Simulation summary

Compound; Space group; System; expt.; Theory; Remark; Result
Pb3Sn3S5Se; Cm; -3% biaxial strain in the (001) plane; -; PBEsol; doubtful: the cells may differ in a second way, such as a distortion that only some of them made, so their differences needn't come from the stated change; strain energy 11.96 meV atom⁻¹
In3Ga2BN6; P3m1; -; -; PET-OMAD-S (machine-learned potential); without LO-TO splitting; highest optical phonon frequency at Γ 1112 cm⁻¹
HfFe5Sn2Ge2; Cm; -; -; MACE-MPA-0 (machine-learned potential); -; atomic volume 16.2 A^3/atom
SiGe9; R3m; -; -; LDA; -; "ρ 5.159 g cm⁻³; average nearest-neighbor distance 2.417 Å; cell length a 3.960 Å; unit cell dimension c 48.48 Å; ⟨d_NN⟩ (Si site, 4-fold coordination) 2.404 Å"
W4STe7; -; two-dimensional structure; -; r2SCAN; -; electronic density of states near the Fermi level (within about 0.2 eV) 0.138 states/eV per atom
In3Ga2AlP6; Cm; -; -; PET-MAD-S 1.6+D3(BJ) (machine-learned potential); -; elastic Debye temperature θ_D 349.1 K
rhombohedral LaWN3; -; -; -; PBEsol; -; atomic volume 12.7 A^3/atom
NbZr2O6; I4/mmm; +3.6% biaxial strain in the (110) plane, other dimensions held; -; LAK; -; electronic density of states near the Fermi level (within about 0.2 eV) 0.582 states/eV per atom
Mg5ZnO6; Cm; -; -; SevenNet-0 (machine-learned potential); -; atomic volume 11.4 A^3/atom
MnFeNi2; I-4m2; +2.4% biaxial strain in the (001) plane; -; r2SCAN; not the ground state; magnetic moment per atom 1.94 μB/atom
WTa2; P-3m1; -; -; EAM (force field); -; atomic volume 17.2 A^3/atom
HgTe; P3_221; +1% biaxial strain in the (0001) plane, other dimensions held; unstrained HgTe (F-43m): electronic permittivity 15.2 (300 K), refractive index 3.7; r2SCAN; doubtful; "mean high-frequency relative permittivity 11.45; directionally averaged long-wavelength refractive index 3.383"
CdZn3Te4; Cm; -1.5% biaxial strain in the (001) plane; -; WC; -; effective mass of electrons 0.08 m_e
CaSrHf2O6; P4/mmm; at 5 GPa; -; PBEsol; -; (V − V_0)/V_0 -2.662 %
CsKSnCl6; F-43m; -2.4% uniaxial strain along [001], other dimensions held; -; PBE; -; "average nearest-neighbor distance 2.741 Å; minimum first-shell coordination distance d_min of Sn 2.468 Å; distance from tin to the furthest atom in its first coordination sphere 2.477 Å"
BaPbSn2O6; P4/mmm; -; -; r2SCAN; -; theoretical minimum vertical band gap 2.622 eV
Pt2Cu3Al3; P-6m2; -; -; LDA; -; atomic volume 14.3 A^3/atom
AlGaP2; P3m1; +2% biaxial strain in the (0001) plane, other dimensions held; -; PBE; -; effective mass of electrons 0.14 m_e
cubic ZrOS; -; +2.25% biaxial strain in the (001) plane; -; HSE06@PBE; -; theoretical E_g 3.66 eV
Au8O3S; P-42m; -; -; PW91; -; reciprocal of the direction-averaged inverse hole effective mass 0.269 m_e
SrSc2TiO6; R32; -; -; MACE-MPA-0 (machine-learned potential); -; atomic volume 13.0 A^3/atom
GaBNAs; P-6m2; at 2 GPa; -; r²SCAN+D3(BJ); -; (V − V_0)/V_0 -7.989 %
HfZr2TiO8; C222; -1% uniaxial strain along [100]; -; r2SCAN; -; atomic volume 13.5 A^3/atom
bcc In; -; -; -; optB88-vdW; doubtful: the k-mesh, or the interpolation on it, may be too coarse; "electronic density of states near the Fermi level (within about 0.2 eV) 0.471 states/eV per atom; average Fermi velocity 14.11 10⁵ m/s"